According to SevenNet-l3i5 (machine-learned potential), tetragonal ordered Hf0.4Zr0.6O2 (#139) (ε_biax = +1.5% in the (001) plane) has a volume of 11 Å³ per atom.

At the WC level, Mo5W3 (Im-3m) shows a density of states within about 0.2 eV of the Fermi level of 0.570 states/eV per atom.

When CdTe (P63mc) is measured, the density is 5.9 g/cm³ (wurtzite, 300 K) and a = 4.57, c = 7.47 Å (hexagonal). According to DFT (r2SCAN), wurtzite cadmium(II) telluride has a density of 5.647 g/cm³, a mean distance to the nearest neighbour of 2.839 Å, a lattice constant a of 4.632 Å, a lattice constant c of 7.597 Å and a mean distance from the Te site to its 4 nearest neighbours of 2.841 Å.

According to r2SCAN+D4, hexagonal InCsO2 (#194) (remark: doubtful: it includes the strain energy of another functional's geometry) has a formation energy of -1.7 eV per atom.